DFT results

Q: What does r2SCAN meta-GGA give for Os replacing Zr at the I2 fault, (0001) plane, in zirconium [No. 194]?
A: The nearest-neighbour distance of Os at the site closest to the fault plane is 2.724 angstrom, the dNN(Os) far from the fault is 2.684 angstrom and the defect relaxation volume away from the fault, in the bulk-like region is -10.5 Å3.